## amorphous InGaZnO4, O atom (bonded to 1 In and 3 Zn; 2.89 Å from the defect) at interstitial H (charge -1; as H on metal; nearest metals Zn at 1.6 Å, In at 1.9 Å, Zn at 2.5 Å, Ga at 3.5 Å and Ga at 3.5 Å)
DFT-r2SCAN results
remark: not checked against measurements; a learned potential made the glass; usually not the lowest form at this charge; without the cell's charged background, about 0.2 eV higher per unit of positive charge; with the core hole its sign may differ
initial-state oxygen 1s core-electron binding energy minus its mean value in the film without defects: -0.17 eV
initial-state ΔBE(O 1s) vs. the same atom without the defect: -0.10 eV

## amorphous indium-zinc oxide (2:1 In:Zn), O atom (bonded to 2 In and 1 Zn; 3.02 Å from the defect) at interstitial H (charge -1; as H on metal; nearest metals Zn at 1.7 Å, In at 2.1 Å, In at 3.0 Å, Zn at 3.3 Å and In at 3.9 Å)
DFT-r2SCAN results
remark: not checked against measurements; a learned potential made the glass; usually not the lowest form at this charge; without the cell's charged background, about 0.2 eV higher per unit of positive charge; with the core hole its sign may differ
initial-state oxygen 1s core-electron binding energy minus its mean value in the film without defects: 0.03 eV
initial-state ΔBE(O 1s) vs. the same atom without the defect: -0.08 eV

## amorphous indium-zinc oxide (1:5 In:Zn), O atom (bonded to 1 In and 3 Zn; 3.47 Å from the defect) at two interstitial H from a split H2 (charge 0; as one H on metal and a hydroxyl; the metals nearest to either H are Zn at 1.7 Å, Zn at 1.7 Å, Zn at 2.3 Å, Zn at 2.4 Å and Zn at 2.6 Å)
DFT-r2SCAN results
remark: not checked against measurements; a learned potential made the glass; with the core hole its sign may differ
initial-state oxygen 1s core-electron binding energy minus its mean value in the film without defects: 0.56 eV
initial-state ΔBE(O 1s) vs. the same atom without the defect: 0.25 eV

## amorphous indium-gallium oxide (1:2 In:Ga), O atom (bonded to 1 In and 2 Ga; 3.14 Å from the defect) at an O vacancy holding one H (charge -1; as H on metal; the missing O was bonded to 3 Ga; nearest metals Ga at 1.9 Å, Ga at 2.2 Å, Ga at 2.5 Å, Ga at 2.5 Å and Ga at 2.9 Å)
DFT-r2SCAN results
remark: not checked against measurements; a learned potential made the glass; metals trap two of the electrons, and in HSE06 such forms are almost never as stable as charge +1; includes a lasting rearrangement of the glass; without the cell's charged background, about 0.2 eV higher per unit of positive charge; with the core hole its sign may differ
initial-state oxygen 1s core-electron binding energy minus its mean value in the film without defects: -0.67 eV
initial-state ΔBE(O 1s) vs. the same atom without the defect: 0.16 eV

## amorphous phase of In-Ga-Zn-O with 10:1:1 cation stoichiometry, O atom (bonded to 3 In and 1 Zn; 3.32 Å from the defect) at an O vacancy holding one H (charge -1; as H on metal; the missing O was bonded to 4 In; nearest metals In at 2.0 Å, In at 2.4 Å, Zn at 2.6 Å, In at 2.8 Å and In at 2.8 Å)
DFT-r2SCAN results
remark: not checked against measurements; a learned potential made the glass; it may ionize in a larger cell; metals trap two of the electrons, and in HSE06 such forms are almost never as stable as charge +1; includes a lasting rearrangement of the glass; without the cell's charged background, about 0.2 eV higher per unit of positive charge; with the core hole its sign may differ
initial-state oxygen 1s core-electron binding energy minus its mean value in the film without defects: 0.34 eV
initial-state ΔBE(O 1s) vs. the same atom without the defect: 0.05 eV

## amorphous indium-zinc oxide (1:2 In:Zn), O atom (bonded to 1 In and 3 Zn; 3.68 Å from the defect) at an O vacancy holding two H (charge 0; as two H on metals; the missing O was bonded to 1 In and 3 Zn; nearest metals Zn at 1.9 Å, Zn at 2.0 Å, In at 2.1 Å, Zn at 2.7 Å and Zn at 2.9 Å)
DFT-r2SCAN results
remark: not checked against measurements; a learned potential made the glass; with the core hole its sign may differ
initial-state oxygen 1s core-electron binding energy minus its mean value in the film without defects: -0.07 eV
initial-state ΔBE(O 1s) vs. the same atom without the defect: -0.01 eV

## amorphous indium-zinc oxide (5:1 In:Zn), O atom (bonded to 1 In and 3 Zn; 3.53 Å from the defect) at an O vacancy (charge +2; the missing O was bonded to 1 In and 2 Zn; nearest metals In at 2.2 Å, Zn at 2.3 Å, Zn at 2.5 Å, In at 3.2 Å and In at 3.7 Å)
DFT-r2SCAN results
remark: not checked against measurements; a learned potential made the glass; without the cell's charged background, about 0.2 eV higher per unit of positive charge; with the core hole its sign may differ
initial-state oxygen 1s core-electron binding energy minus its mean value in the film without defects: 0.16 eV
initial-state ΔBE(O 1s) vs. the same atom without the defect: 0.14 eV

## amorphous phase of In-Ga-Zn-O with 1:4:1 cation stoichiometry, O atom (bonded to 3 Ga; 1.99 Å from the defect) at an O vacancy holding one H (charge -1; as H on metal; the missing O was bonded to 1 In and 3 Ga; nearest metals Ga at 1.8 Å, Ga at 2.0 Å, In at 2.5 Å, Ga at 2.5 Å and Ga at 3.1 Å)
DFT-r2SCAN results
remark: not checked against measurements; a learned potential made the glass; metals trap two of the electrons, and in HSE06 such forms are almost never as stable as charge +1; without the cell's charged background, about 0.2 eV higher per unit of positive charge; with the core hole its sign may differ
initial-state oxygen 1s core-electron binding energy minus its mean value in the film without defects: -0.42 eV
initial-state ΔBE(O 1s) vs. the same atom without the defect: 0.08 eV

## amorphous indium-gallium oxide (1:1 In:Ga), O atom (bonded to 3 Ga; 3.03 Å from the defect) at an O vacancy (charge 0; the missing O was bonded to 3 Ga; nearest metals Ga at 1.5 Å, Ga at 1.6 Å, Ga at 2.4 Å, In at 3.4 Å and Ga at 3.4 Å)
DFT-r2SCAN results
remark: not checked against measurements; a learned potential made the glass; with the core hole its sign may differ
initial-state oxygen 1s core-electron binding energy minus its mean value in the film without defects: -0.36 eV
initial-state ΔBE(O 1s) vs. the same atom without the defect: -0.11 eV

## amorphous gallium-zinc oxide (5:1 Ga:Zn), O atom (bonded to 3 Ga; 2.63 Å from the defect) at an O vacancy holding two H (charge +2; as one H on metal and a hydroxyl; the missing O was bonded to 3 Ga; nearest metals Ga at 1.6 Å, Ga at 2.6 Å, Ga at 3.0 Å, Ga at 3.3 Å and Ga at 3.3 Å)
DFT-r2SCAN results
remark: not checked against measurements; a learned potential made the glass; without the cell's charged background, about 0.2 eV higher per unit of positive charge; with the core hole its sign may differ
initial-state oxygen 1s core-electron binding energy minus its mean value in the film without defects: 0.01 eV
initial-state ΔBE(O 1s) vs. the same atom without the defect: 0.47 eV

## amorphous indium-gallium oxide (3:1 In:Ga), O atom (bonded to 2 In and 1 Ga; 3.39 Å from the defect) at interstitial H (charge +1; as a hydroxyl; nearest metals In at 2.7 Å, In at 2.7 Å, In at 2.8 Å, Ga at 3.1 Å and In at 3.5 Å)
DFT-r2SCAN results
remark: not checked against measurements; a learned potential made the glass; without the cell's charged background, about 0.2 eV higher per unit of positive charge; with the core hole its sign may differ
initial-state oxygen 1s core-electron binding energy minus its mean value in the film without defects: -0.05 eV
initial-state ΔBE(O 1s) vs. the same atom without the defect: 0.02 eV

## amorphous phase of In-Ga-Zn-O with 4:1:1 cation stoichiometry, O atom (bonded to 3 In and 1 Zn; 3.76 Å from the defect) at interstitial H (charge -1; as H on metal; nearest metals In at 1.8 Å, In at 3.1 Å, In at 3.4 Å, In at 3.5 Å and In at 3.5 Å)
DFT-r2SCAN results
remark: not checked against measurements; a learned potential made the glass; usually not the lowest form at this charge; without the cell's charged background, about 0.2 eV higher per unit of positive charge; with the core hole its sign may differ
initial-state oxygen 1s core-electron binding energy minus its mean value in the film without defects: 0.01 eV
initial-state ΔBE(O 1s) vs. the same atom without the defect: -0.03 eV

## non-crystalline Ga₂O₃, O atom (bonded to 3 Ga; 3.15 Å from the defect) at an O vacancy holding two H (charge +2; as one H on metal and a hydroxyl; the missing O was bonded to 3 Ga; nearest metals Ga at 1.8 Å, Ga at 1.9 Å, Ga at 2.3 Å, Ga at 3.0 Å and Ga at 3.7 Å)
DFT-r2SCAN results
remark: not checked against measurements; a learned potential made the glass; without the cell's charged background, about 0.2 eV higher per unit of positive charge; with the core hole its sign may differ
initial-state oxygen 1s core-electron binding energy minus its mean value in the film without defects: 0.34 eV
initial-state ΔBE(O 1s) vs. the same atom without the defect: 0.16 eV

## amorphous phase of In-Ga-Zn-O with 1:2:1 cation stoichiometry, O atom (bonded to 2 Ga and 1 Zn; 2.92 Å from the defect) at interstitial H (charge -1; as H on metal; nearest metals Ga at 1.5 Å, Ga at 2.6 Å, Ga at 2.8 Å, Ga at 3.4 Å and Zn at 3.4 Å)
DFT-r2SCAN results
remark: not checked against measurements; a learned potential made the glass; usually not the lowest form at this charge; includes a lasting rearrangement of the glass; without the cell's charged background, about 0.2 eV higher per unit of positive charge; with the core hole its sign may differ
initial-state oxygen 1s core-electron binding energy minus its mean value in the film without defects: -0.49 eV
initial-state ΔBE(O 1s) vs. the same atom without the defect: 0.14 eV

## amorphous phase of In-Ga-Zn-O with 2:1:3 cation stoichiometry, O atom (bonded to 2 In and 1 Zn; to 2 In and 2 Zn without the defect; 2.77 Å from the defect) at an O vacancy (charge +2; the missing O was bonded to 3 In and 1 Zn; nearest metals In at 2.3 Å, In at 2.3 Å, In at 2.4 Å, Zn at 2.8 Å and Zn at 3.3 Å)
DFT-r2SCAN results
remark: not checked against measurements; a learned potential made the glass; without the cell's charged background, about 0.2 eV higher per unit of positive charge; with the core hole its sign may differ
initial-state oxygen 1s core-electron binding energy minus its mean value in the film without defects: -0.14 eV
initial-state ΔBE(O 1s) vs. the same atom without the defect: 0.30 eV

## amorphous In-Ga-Zn oxide (In:Ga:Zn = 5:1:6), O atom (bonded to 2 In and 2 Zn; 3.33 Å from the defect) at an O vacancy (charge 0; the missing O was bonded to 4 Zn; nearest metals Zn at 1.6 Å, Zn at 1.6 Å, Zn at 1.7 Å, Zn at 2.1 Å and Ga at 3.5 Å)
DFT-r2SCAN results
remark: not checked against measurements; a learned potential made the glass; with the core hole its sign may differ
initial-state oxygen 1s core-electron binding energy minus its mean value in the film without defects: -0.04 eV
initial-state ΔBE(O 1s) vs. the same atom without the defect: -0.20 eV

## amorphous In-Ga-Zn oxide (In:Ga:Zn = 1:3:6), O atom (bonded to 1 In, 1 Ga and 1 Zn; 3.07 Å from the defect) at an O vacancy holding one H (charge -1; as H on metal; the missing O was bonded to 1 In, 1 Ga and 2 Zn; nearest metals Zn at 1.5 Å, Ga at 1.7 Å, Zn at 2.0 Å, In at 2.6 Å and Ga at 3.5 Å)
DFT-r2SCAN results
remark: not checked against measurements; a learned potential made the glass; metals trap two of the electrons, and in HSE06 such forms are almost never as stable as charge +1; without the cell's charged background, about 0.2 eV higher per unit of positive charge; with the core hole its sign may differ
initial-state oxygen 1s core-electron binding energy minus its mean value in the film without defects: -0.22 eV
initial-state ΔBE(O 1s) vs. the same atom without the defect: -0.20 eV

## amorphous phase of In-Ga-Zn-O with 3:2:1 cation stoichiometry, O atom (neighbours Ga at 1.87 Å (which has 4 O), Ga at 1.93 Å (4 O), In at 2.13 Å (6 O); 1.46 Å from the defect) at an O vacancy (charge +2; the missing O was bonded to 1 In and 2 Ga; nearest metals Ga at 1.7 Å, In at 2.4 Å, Ga at 2.9 Å, Ga at 3.0 Å and In at 3.4 Å)
DFT-r2SCAN results
remark: not checked against measurements; a learned potential made the glass; includes a lasting rearrangement of the glass; without the cell's charged background, about 0.2 eV higher per unit of positive charge; with the core hole its sign may differ
initial-state oxygen 1s core-electron binding energy minus its mean value in the film without defects: 0.61 eV
initial-state ΔBE(O 1s) vs. the same atom without the defect: 0.52 eV

## amorphous In-Ga-Zn oxide (In:Ga:Zn = 2:3:1), O atom (bonded to 2 In and 2 Ga; to 1 In and 2 Ga without the defect; 3.37 Å from the defect) at an O vacancy (charge +2; the missing O was bonded to 1 In and 2 Ga; nearest metals Ga at 1.9 Å, In at 2.0 Å, Ga at 2.2 Å, In at 2.9 Å and Ga at 3.6 Å)
DFT-r2SCAN results
remark: not checked against measurements; a learned potential made the glass; includes a lasting rearrangement of the glass; without the cell's charged background, about 0.2 eV higher per unit of positive charge; with the core hole its sign may differ
initial-state oxygen 1s core-electron binding energy minus its mean value in the film without defects: 0.18 eV
initial-state ΔBE(O 1s) vs. the same atom without the defect: 0.11 eV

## amorphous indium-gallium oxide (2:1 In:Ga), O atom (bonded to 1 In and 3 Ga; 2.66 Å from the defect) at an O vacancy holding two H (charge +2; as one H on metal and a hydroxyl; the missing O was bonded to 1 In and 2 Ga; nearest metals Ga at 2.0 Å, Ga at 2.1 Å, In at 2.4 Å, In at 3.0 Å and Ga at 3.7 Å)
DFT-r2SCAN results
remark: not checked against measurements; a learned potential made the glass; without the cell's charged background, about 0.2 eV higher per unit of positive charge; with the core hole its sign may differ
initial-state oxygen 1s core-electron binding energy minus its mean value in the film without defects: 0.82 eV
initial-state ΔBE(O 1s) vs. the same atom without the defect: 0.10 eV

## amorphous gallium-zinc oxide (1:1 Ga:Zn), O atom (bonded to 1 Ga and 2 Zn; 3.66 Å from the defect) at an O vacancy holding one H (charge +1; as H on metal; the missing O was bonded to 1 Ga and 3 Zn; nearest metals Zn at 1.7 Å, Zn at 2.0 Å, Ga at 2.1 Å, Zn at 2.9 Å and Ga at 3.4 Å)
DFT-r2SCAN results
remark: not checked against measurements; a learned potential made the glass; without the cell's charged background, about 0.2 eV higher per unit of positive charge; with the core hole its sign may differ
initial-state oxygen 1s core-electron binding energy minus its mean value in the film without defects: -0.36 eV
initial-state ΔBE(O 1s) vs. the same atom without the defect: 0.11 eV

## amorphous phase of In-Ga-Zn-O with 3:1:1 cation stoichiometry, O atom (bonded to 3 In and 1 Ga; 3.33 Å from the defect) at an O vacancy with one H 4.0 Å away (charge -1; as H on metal; the missing O was bonded to 2 In and 2 Zn; the metals nearest to the vacant site are Ga at 1.6 Å, In at 1.6 Å, Zn at 2.1 Å, Ga at 3.2 Å and Zn at 3.4 Å)
DFT-r2SCAN results
remark: not checked against measurements; a learned potential made the glass; it may ionize in a larger cell; metals trap two of the electrons, and in HSE06 such forms are almost never as stable as charge +1; without the cell's charged background, about 0.2 eV higher per unit of positive charge; with the core hole its sign may differ
initial-state oxygen 1s core-electron binding energy minus its mean value in the film without defects: 0.11 eV
initial-state ΔBE(O 1s) vs. the same atom without the defect: -0.30 eV

## amorphous In-Zn oxide (In:Zn = 1:3), O atom (bonded to 1 In and 4 Zn; 2.13 Å from the defect) at interstitial H (charge +1; as a hydroxyl; nearest metals Zn at 2.4 Å, In at 2.5 Å, Zn at 2.5 Å, In at 2.6 Å and Zn at 3.0 Å)
DFT-r2SCAN results
remark: not checked against measurements; a learned potential made the glass; without the cell's charged background, about 0.2 eV higher per unit of positive charge; with the core hole its sign may differ
initial-state oxygen 1s core-electron binding energy minus its mean value in the film without defects: 0.04 eV
initial-state ΔBE(O 1s) vs. the same atom without the defect: -0.07 eV

## amorphous gallium-zinc oxide (2:1 Ga:Zn), O atom (bonded to 2 Ga and 1 Zn; 2.18 Å from the defect) at interstitial H (charge +1; as a hydroxyl; nearest metals Zn at 2.3 Å, Ga at 2.4 Å, Zn at 2.8 Å, Ga at 3.0 Å and Ga at 3.1 Å)
DFT-r2SCAN results
remark: not checked against measurements; a learned potential made the glass; without the cell's charged background, about 0.2 eV higher per unit of positive charge; with the core hole its sign may differ
initial-state oxygen 1s core-electron binding energy minus its mean value in the film without defects: -0.33 eV
initial-state ΔBE(O 1s) vs. the same atom without the defect: 0.10 eV

## amorphous phase of In-Ga-Zn-O with 1:1:2 cation stoichiometry, O atom (bonded to 2 In and 1 Ga; 3.50 Å from the defect) at an O vacancy holding one H (charge +1; as H on metal; the missing O was bonded to 1 In, 1 Ga and 2 Zn; nearest metals Ga at 1.8 Å, Zn at 2.2 Å, In at 2.5 Å, Zn at 2.9 Å and Ga at 3.2 Å)
DFT-r2SCAN results
remark: not checked against measurements; a learned potential made the glass; without the cell's charged background, about 0.2 eV higher per unit of positive charge; with the core hole its sign may differ
initial-state oxygen 1s core-electron binding energy minus its mean value in the film without defects: 0.32 eV
initial-state ΔBE(O 1s) vs. the same atom without the defect: 0.31 eV

## amorphous In-Ga-Zn oxide (In:Ga:Zn = 2:1:2), O atom (bonded to 3 In and 1 Zn; 3.87 Å from the defect) at two interstitial H from a split H2 (charge 0; as one H on metal and a hydroxyl; the metals nearest to either H are Zn at 1.6 Å, In at 2.7 Å, In at 2.8 Å, Zn at 2.8 Å and In at 3.1 Å)
DFT-r2SCAN results
remark: not checked against measurements; a learned potential made the glass; with the core hole its sign may differ
initial-state oxygen 1s core-electron binding energy minus its mean value in the film without defects: 0.09 eV
initial-state ΔBE(O 1s) vs. the same atom without the defect: -0.07 eV

## amorphous In-Ga oxide (In:Ga = 1:5), O atom (bonded to 1 In and 2 Ga; 2.62 Å from the defect) at interstitial H (charge -1; as H on metal; nearest metals Ga at 1.6 Å, Ga at 2.9 Å, In at 3.4 Å, In at 3.4 Å and Ga at 3.5 Å)
DFT-r2SCAN results
remark: not checked against measurements; a learned potential made the glass; usually not the lowest form at this charge; without the cell's charged background, about 0.2 eV higher per unit of positive charge; with the core hole its sign may differ
initial-state oxygen 1s core-electron binding energy minus its mean value in the film without defects: 0.20 eV
initial-state ΔBE(O 1s) vs. the same atom without the defect: -0.01 eV

## amorphous phase of In-Ga-Zn-O with 1:3:2 cation stoichiometry, O atom (bonded to 2 Ga and 2 Zn; 2.84 Å from the defect) at an O vacancy holding two H (charge 0; as two H on metals; the missing O was bonded to 2 Ga and 2 Zn; nearest metals Zn at 1.9 Å, Ga at 2.0 Å, Ga at 2.1 Å, Zn at 2.4 Å and Zn at 3.4 Å)
DFT-r2SCAN results
remark: not checked against measurements; a learned potential made the glass; with the core hole its sign may differ
initial-state oxygen 1s core-electron binding energy minus its mean value in the film without defects: 0.49 eV
initial-state ΔBE(O 1s) vs. the same atom without the defect: 0.08 eV

## amorphous phase of In-Ga-Zn-O with 5:1:3 cation stoichiometry, O atom (bonded to 2 In and 1 Ga; 2.61 Å from the defect) at an O vacancy holding one H (charge -1; as H on metal; the missing O was bonded to 4 In; nearest metals In at 1.8 Å, In at 1.9 Å, In at 2.1 Å, In at 2.8 Å and Ga at 3.7 Å)
DFT-r2SCAN results
remark: not checked against measurements; a learned potential made the glass; it may ionize in a larger cell; metals trap two of the electrons, and in HSE06 such forms are almost never as stable as charge +1; without the cell's charged background, about 0.2 eV higher per unit of positive charge; with the core hole its sign may differ
initial-state oxygen 1s core-electron binding energy minus its mean value in the film without defects: -0.36 eV
initial-state ΔBE(O 1s) vs. the same atom without the defect: -0.53 eV